Computed values

Compound & Case & Functional & Remark & Result \\
\hline
amorphous indium gallium zinc oxide with an atomic ratio of In:Ga:Zn = 2:3:1 & In atom (neighbours O at 2.10, 2.12, 2.14, 2.17 and 2.23 Å; nearest metal Ga at 3.15 Å; 2.13 Å from the defect) at an O vacancy (charge +1; the missing O was bonded to 1 In and 2 Ga; nearest metals Ga at 1.7 Å, In at 2.1 Å, Ga at 2.3 Å, Ga at 3.2 Å and Ga at 3.7 Å) & r²SCAN & a learned potential made the glass; this form is never the stable one in HSE06 & s-orbital spin population in the atom's PAW sphere 0.012 electrons; p-projected spin density integrated over the atomic PAW sphere 0.014 electrons; d contribution to the atomic spin moment inside the PAW sphere 0.009 electrons \\
the reaction Pt(CH2CHCH2)2(g) + 1/2 Si2H6(g) → PtSi(s) + 2 CH3CHCH2(g) + 1/2 H2(g) & - & r2SCAN+rVV10//rev-vdW-DF2 & this method missed its lab check, putting depositions too far uphill & reaction energy (electronic) -3.65 eV; Gibbs free energy of reaction at 200 °C and 1 bar partial pressure of each gas -4.28 eV; Gibbs free energy of reaction at 300 °C and 1 bar partial pressure of each gas -4.44 eV; Gibbs free energy of reaction at 400 °C and 1 bar partial pressure of each gas -4.59 eV \\